Calculated properties

hydroxylated m-HfO2(-111) surface (OH coverage: 2.3 nm⁻² terminal, 2.3 nm⁻² bridging), band of the bend of OH bonded to two Hf (the higher in wavenumber of 2 such; one mode per cell) at the reacting site before the step O-H* + AlEt3 → O-AlEt2* + C2H6, supercell cross-section 1.3 nm² by DFT-PBEsol (remark: not checked against measurements) => IIR per cell (E ⊥ surface) 0.0 km/mol
Si–O bond cleavage in Si(OH)3-OH by H3PO4 with H3O⁺ in aqueous solution, with 3 extra water molecules treated explicitly, 1 mol L⁻¹ preassembled etchant, via an associative pathway by PBE0-D3(BJ)/SMD//B3LYP-D4 (remark: this method missed its lab check) => Gibbs free energy of the reactant complex relative to the separated reactants at 25 °C 15.5 kJ/mol, ΔG‡(TS1) vs. separated reactants (Si–O formation, 25 °C) 52.4 kJ/mol, Gibbs free energy of TS2 (Si–O bond cleavage) relative to the separated reactants at 25 °C 55.8 kJ/mol, ΔGPC relative to isolated reactants (T = 25 °C) 15.8 kJ/mol
AlF3 + HBr → AlBrF2 + HF TS (protolysis, gas phase), singlet PES by ωB97X-D3(BJ) => d(H–F) of the forming bond 1.29 Å, Mayer bond index for the forming H-F bond 0.30
β-Ga2O3, Al-Zn pair (Al_Ga–Zn_Ga), charge +1, spin 1, on the Ga site with 4 O at a mean 1.84 Å and the Ga site with 6 O at a mean 2.00 Å, about C1 symmetry, nucleus: Zn with 4 O at 1.85 to 2.02 Å, part of the defect, 2.02 Å from the atom with the most spin by r²SCAN on HSE06 geometries (remark: the isotropic part lacks core polarization) => a_iso(⁶⁷Zn) -12.6 MHz, ⁶⁷Zn anisotropic hyperfine constant b (A∥ = a + 2b) 1.19 MHz
the reaction Al(CH3)3* → Al(CH3)2* + CH3* on Al-terminated θ-CuAl2(001) precovered with 2.2 Me-amd per nm², 1.83 nm² cell, Me-amd: N,N'-dimethylacetamidinate by rev-vdW-DF2 (remark: this method puts whole depositions too far uphill; the layer has a lower arrangement that the search missed) => reaction energy for separately adsorbed reactants and products -0.23 eV
low-density amorphous InGaZnO4 (5.24 g/cm³), O atom (neighbours Ga at 1.84 Å (which has 4 O), Zn at 1.91 Å (4 O), Zn at 1.97 Å (5 O), In at 2.63 Å (4 O); H at 2.05 Å; 2.05 Å from the defect) at an O vacancy with one H 3.1 Å away (charge -1; as H on metal; the missing O was bonded to 1 In, 2 Ga and 1 Zn; the metals nearest to the vacant site are Zn at 1.6 Å, In at 2.0 Å, Ga at 2.3 Å, In at 3.2 Å and Ga at 3.4 Å) by HSE06 ΔSCF on r²SCAN geometries (remark: not checked against measurements; a learned potential made the glass; it may ionize in a larger cell; metals trap two of the electrons, and in HSE06 such forms are almost never as stable as charge +1; without the cell's charged background, about 0.2 eV higher per unit of positive charge) => O 1s binding energy relative to the average for oxygen in the defect-free film -0.53 eV
gaseous ScH(tBu)2, name: bis(tert-butyl)hydridoscandium by ωB97M-V//ωB97X-D3(BJ) => Sc 3d character of the excess-electron orbital in the rearranged anion 47 %, Sc 4s character of the excess-electron orbital in the rearranged anion 27 %, excess-electron orbital weight outside the occupied shells of the isolated atoms (rearranged anion) 19 %, square root of the mean-square radius of the rearranged anion's excess-electron orbital 2.0 Å
gaseous NbCl4(SMe), name: tetrachloro(methanethiolato)niobium by G0W0@ωB97X-D3(BJ)//ωB97X-D3(BJ) (remark: not checked against measurements) => ionisation energy of occupied level 13, counted from the highest, degenerate levels grouped 20.7 eV, ionisation energy of occupied level 14, counted from the highest, degenerate levels grouped 24.5 eV, ionisation energy of occupied level 15, counted from the highest, degenerate levels grouped 24.8 eV, ionisation energy of occupied level 16, counted from the highest, degenerate levels grouped 25.3 eV